Calculated properties

[r²SCAN] Cu4NbMg (F-43m): calculated density = 7.519 g/cc, average nearest-neighbour interatomic distance = 2.578 Å, a = 6.897 Å, Nb-site bond length averaged over the 16 nearest neighbours = 2.891 Å
[PBEsol] VTiO4 (Pmmm): calculated density = 4.500 g/cc, average nearest-neighbour interatomic distance = 1.915 Å, a = 5.766 Å, lattice constant b = 6.455 Å, lattice parameter c = 6.457 Å